3R-MoSSe (R3m) by MACE-MPA-0 (machine-learned potential) (remark: doubtful: it includes the strain energy of another functional's geometry) => ΔEf -0.74 eV atom⁻¹